Compound	Method	Remark	Result	experiment
PtGa₂/silicon(110) Schottky contact	r2SCAN with HSE06 band edges	this method failed a lab check: a barrier's change between two nitrides or other such compounds on Si or Ge	electron Schottky barrier 0.659 eV; hole Schottky barrier 0.460 eV	-
amorphous BaTiO3 on 4H-SiC	r2SCAN with hybrid band edges	a learned potential made the glass; this method failed a lab check: barrier for electrons	ΔE_c (BaTiO₃ relative to 4H-SiC) 0.395 eV	-
I4/mmm ZrH2(101) on R-3c InF3(0001), fit 2	r2SCAN+rVV10 with HSE06 band edges	this method failed a lab check: a barrier's change between two metals on one substrate	electron Schottky barrier 0.207 eV; hole Schottky barrier 6.23 eV	-
tetragonal cobalt distannide (110)/tetragonal magnesium antimonate (101) Schottky contact	r2SCAN+rVV10 with HSE06 band edges	this method failed a lab check: a barrier's change between two metals on one substrate	electron Schottky barrier 0.447 eV; hole Schottky barrier 2.83 eV	-
cubic iridium(100)/hexagonal zinc oxide (11-20) Schottky contact	r2SCAN+rVV10 with HSE06 band edges	this method failed a lab check: a barrier's change between two metals on one substrate	electron Schottky barrier 0.123 eV; hole Schottky barrier 2.40 eV	Ir on ZnO: Schottky barrier for electrons 0.54 eV ((0001) face, Zn-terminated, n-type)
monoclinic niobium diarsenide (20-1)/tetragonal lithium hydroxide (001) Schottky contact	r2SCAN+rVV10 with HSE06 band edges	this method failed a lab check: a barrier's change between two metals on one substrate	electron Schottky barrier 3.03 eV; hole Schottky barrier 3.16 eV	-
monoclinic Nb₆C₅(11-1)/cubic strontium sulfide (100) Schottky contact	r2SCAN+rVV10 with HSE06 band edges	this method failed a lab check: a barrier's change between two metals on one substrate	electron Schottky barrier 0.146 eV; hole Schottky barrier 3.27 eV	-
hexagonal titanium(10-10)/tetragonal lead chlorofluoride (001) Schottky contact	r2SCAN+rVV10 with HSE06 band edges	this method failed a lab check: a barrier's change between two metals on one substrate	electron Schottky barrier 1.36 eV; hole Schottky barrier 2.92 eV	-
single-layer palladium diselenide supported on Ti₂CCl₂	r2SCAN+rVV10 with HSE06 band edges	this method failed a lab check: a barrier's change between two contacts, against spectra	electron Schottky barrier 0.988 eV; hole Schottky barrier 1.26 eV	-
hexagonal Hf₅Ge₃(10-10)/tetragonal InGaSb₂(100) [zincblende (110)] Schottky contact	r2SCAN+rVV10 with HSE06 band edges	this method failed a lab check: a barrier's change between two metals on one substrate	electron Schottky barrier -0.0343 eV; hole Schottky barrier 0.147 eV	-
P6/mmm ThIr5(0001) on F-43m AlSb(111)B	r2SCAN+rVV10 with HSE06 band edges	this method failed a lab check: a barrier's change between two metals on one substrate	electron Schottky barrier 0.996 eV; hole Schottky barrier 0.559 eV	-
P-6m2 WN(0001) on Fm-3m K2Te(111)	r2SCAN+rVV10 with HSE06 band edges	this method failed a lab check: a barrier's change between two metals on one substrate	electron Schottky barrier 2.47 eV; hole Schottky barrier 0.315 eV	-
copper(001)/magnesium oxide (001) stack	r2SCAN+rVV10 with HSE06 band edges	-	electron Schottky barrier 3.59 eV	-
platinum/cadmium selenide (0001) Schottky contact	r2SCAN with HSE06 band edges	this method failed a lab check: a barrier's change between two contacts on one III–V crystal; this method failed a lab check: a barrier's change between two nitrides or other such compounds on Si or Ge	electron Schottky barrier -0.251 eV; hole Schottky barrier 1.67 eV	Pt on CdSe: Schottky barrier for electrons 0.37 eV (298 K, vacuum-cleaved surface, photoresponse)
rhombohedral Ti₅Al₂C₃(0001)/hexagonal aluminum nitride (0001)A Schottky contact	r2SCAN+rVV10 with HSE06 band edges	this method failed a lab check: a barrier's change between two metals on one substrate	electron Schottky barrier 2.91 eV; hole Schottky barrier 2.74 eV	-
tetragonal tungsten disilicide (101)/cubic aluminum antimonide (110) Schottky contact	r2SCAN+rVV10 with HSE06 band edges	this method failed a lab check: a barrier's change between two metals on one substrate	electron Schottky barrier 0.635 eV; hole Schottky barrier 0.919 eV	-
cubic PrMg(100)/cubic strontium oxide (100) Schottky contact	r2SCAN+rVV10 with HSE06 band edges	this method failed a lab check: a barrier's change between two metals on one substrate; 4f levels left out	electron Schottky barrier 0.837 eV; hole Schottky barrier 3.94 eV	-
cubic VTc(100)/orthorhombic strontium stannate (010) Schottky contact	r2SCAN+rVV10 with HSE06 band edges	this method failed a lab check: a barrier's change between two metals on one substrate	electron Schottky barrier -0.256 eV; hole Schottky barrier 3.83 eV	-
hexagonal tungsten mononitride (0001)/cubic aluminum antimonide (110) Schottky contact	r2SCAN+rVV10 with HSE06 band edges	this method failed a lab check: a barrier's change between two metals on one substrate	electron Schottky barrier 0.582 eV; hole Schottky barrier 0.972 eV	-
Ca5Si3 on SiGe(110)	r2SCAN with HSE06 band edges	-	electron Schottky barrier 0.743 eV; hole Schottky barrier 0.291 eV	-
cubic platinum(110)/monoclinic lead sesquioxide (100) Schottky contact	r2SCAN+rVV10 with HSE06 band edges	this method failed a lab check: a barrier's change between two metals on one substrate	electron Schottky barrier 0.374 eV; hole Schottky barrier 1.61 eV	-
P63/mmc Ti(0001) on Fm-3m ThO2(111)	r2SCAN+rVV10 with HSE06 band edges	this method failed a lab check: a barrier's change between two metals on one substrate	electron Schottky barrier 1.47 eV; hole Schottky barrier 4.57 eV	-
Ag(111) on ZrO2(001) (baddeleyite structure)	r2SCAN+rVV10 with HSE06 band edges	-	electron Schottky barrier 1.13 eV	-
cubic MgAu(110)/cubic magnesium oxide (100) Schottky contact, coincidence cell 2	r2SCAN+rVV10 with HSE06 band edges	this method failed a lab check: a barrier's change between two metals on one substrate	electron Schottky barrier 3.34 eV; hole Schottky barrier 3.35 eV	-
cubic Co₂MnSn(100)/cubic sodium bromide (100) Schottky contact	r2SCAN+rVV10 with HSE06 band edges	this method failed a lab check: a barrier's change between two metals on one substrate	electron Schottky barrier 1.44 eV; hole Schottky barrier 3.90 eV	-
single-layer molybdenum ditelluride supported on hafnium nitride (100)	r2SCAN+rVV10 with HSE06 band edges	this method failed a lab check: a barrier's change between two contacts, against spectra	electron Schottky barrier 0.515 eV; hole Schottky barrier 0.861 eV	-
I4/mmm WSi2(110) on F-43m SiGe(110)	r2SCAN+rVV10 with HSE06 band edges	this method failed a lab check: a barrier's change between two metals on one substrate	electron Schottky barrier 0.796 eV; hole Schottky barrier 0.213 eV	-
hexagonal LaZn₅(10-10)/tetragonal InGaP₂(112) [zincblende (110)] Schottky contact	r2SCAN+rVV10 with HSE06 band edges	this method failed a lab check: a barrier's change between two metals on one substrate	electron Schottky barrier 0.692 eV; hole Schottky barrier 1.09 eV	-
titanium disilicide (010) [Fddd]/orthorhombic Mg₂PN₃(100) Schottky contact	r2SCAN+rVV10 with HSE06 band edges	this method failed a lab check: a barrier's change between two metals on one substrate	electron Schottky barrier 2.65 eV; hole Schottky barrier 2.50 eV	-
monoclinic Ir₄Si₅(001)/hexagonal gallium nitride (10-10) Schottky contact	r2SCAN+rVV10 with HSE06 band edges	this method failed a lab check: a barrier's change between two metals on one substrate	electron Schottky barrier 0.967 eV; hole Schottky barrier 2.23 eV	-
single-layer tungsten diselenide supported on antimony(01-12)	r2SCAN+rVV10 with HSE06 band edges	this method failed a lab check: a barrier's change between two contacts, against spectra	electron Schottky barrier 0.724 eV; hole Schottky barrier 1.03 eV	-
hexagonal ruthenium(10-11)/tetragonal lanthanum copper oxyselenide (101) Schottky contact	r2SCAN+rVV10 with HSE06 band edges	this method failed a lab check: a barrier's change between two metals on one substrate	electron Schottky barrier 1.29 eV; hole Schottky barrier 1.34 eV	-